Computed values

With DFT-r2SCAN, we obtain for a (311̄)-oriented HfTi₃C₄ surface in C2/m (remark: on (31−1), with the saddle 0.47 eV below the gas) a r²SCAN barrier height E_b for dissociative chemisorption of gaseous H₂O of 0.00 eV.
Calculations on a (112̄0)-oriented HfTiAl surface in P3̄m1 with DFT-r2SCAN (remark: on (11−20), with the saddle 0.66 eV below the gas) yield a r²SCAN barrier height E_b for dissociative chemisorption of gaseous H₂O of 0.00 eV.
Calculations on a (201)-oriented Ti₂BeSi₂ surface in P4/mbm with DFT-r2SCAN (remark: on (201), with the saddle 0.39 eV below the gas) yield a r²SCAN barrier height E_b for dissociative chemisorption of gaseous H₂O of 0.00 eV.
With DFT-r2SCAN, we obtain for a (110)-oriented MnFe₃Al₄ surface in I4/mmm (remark: on the FeAl side of (110), O next to Al, H to Al and Fe) a r²SCAN barrier height E_b for dissociative chemisorption of gaseous H₂O of 0.05 eV, a DFT-r2SCAN reaction barrier for H₂O dissociation from the adsorbed molecular precursor of 0.50 eV and a DFT-r2SCAN transition-state energy for bond cleavage in H₂O of 0.055 eV.
Calculations on a (001)-oriented La₃AsTe₃ surface in P2₁/m with DFT-r2SCAN (remark: on (001), O next to La, H to La and Te) yield a r²SCAN barrier height E_b for dissociative chemisorption of gaseous H₂O of 0.11 eV.
With DFT-r2SCAN, we obtain for a (011)-oriented D011 NiAl₃ surface (remark: on (011), with the saddle 0.34 eV below the gas) a r²SCAN barrier height E_b for dissociative chemisorption of gaseous H₂O of 0.00 eV.
Calculations on a (001)-oriented Hf₃TiC₄ surface in P4/mmm with DFT-r2SCAN (remark: on the second side of (001), with the saddle 0.36 eV below the gas) yield a r²SCAN barrier height E_b for dissociative chemisorption of gaseous H₂O of 0.00 eV.
With DFT-r2SCAN, we obtain for a (112)-oriented La₂Ni₄ZnSi₃ surface in P4̄m2 (remark: on (112), with the saddle 0.28 eV below the gas) a r²SCAN barrier height E_b for dissociative chemisorption of gaseous H₂O of 0.00 eV.
With DFT-r2SCAN, we obtain for the (221) surface of Ta3Al2N in P4132 (remark: on the TaAlN side of (221), with the saddle 0.95 eV below the gas) a r²SCAN barrier height E_b for dissociative chemisorption of gaseous H₂O of 0.00 eV.
Calculations on the (2-1-13) surface of V8Tc in R-3 with DFT-r2SCAN (remark: on (2−1−13), with the saddle 0.54 eV below the gas) yield a r²SCAN barrier height E_b for dissociative chemisorption of gaseous H₂O of 0.00 eV.
Calculations on a (112̄2)-oriented Pd₆S surface in P3̄1c with DFT-r2SCAN (remark: on (11−22), next to Pd) yield a r²SCAN barrier height E_b for dissociative chemisorption of gaseous H₂O of 0.44 eV, a DFT-r2SCAN reaction barrier for H₂O dissociation from the adsorbed molecular precursor of 1.18 eV, a DFT-r2SCAN transition-state energy for bond cleavage in H₂O of 0.439 eV and a final-state energy for H₂O dissociation onto adjacent sites (r2SCAN) of -0.31 eV.
Calculations on the (01-1) surface of Ti2Ta3W in P-1 with DFT-r2SCAN (remark: on (01−1), with the saddle 0.68 eV below the gas) yield a r²SCAN barrier height E_b for dissociative chemisorption of gaseous H₂O of 0.00 eV.
With DFT-r2SCAN, we obtain for a (111)-oriented Ni₂AuAl surface in P4/mmm (remark: on (111), with the saddle 0.02 eV below the gas) a r²SCAN barrier height E_b for dissociative chemisorption of gaseous H₂O of 0.00 eV.
Calculations on a (201̄)-oriented Hf₅Zr₃N₂ surface in C2/m with DFT-r2SCAN (remark: on (20−1)) yield a r²SCAN barrier height E_b for dissociative chemisorption of gaseous H₂O of 0.00 eV.
Calculations on a (0001)-oriented Nb₂AlC MAX phase surface in P6₃/mmc with DFT-r2SCAN (remark: on the Nb side of (0001), with the saddle 0.59 eV below the gas) yield a r²SCAN barrier height E_b for dissociative chemisorption of gaseous H₂O of 0.00 eV.
Calculations on a (110)-oriented TiIr surface in Cmmm with DFT-r2SCAN (remark: on (110), with the saddle 0.73 eV below the gas) yield a r²SCAN barrier height E_b for dissociative chemisorption of gaseous H₂O of 0.00 eV.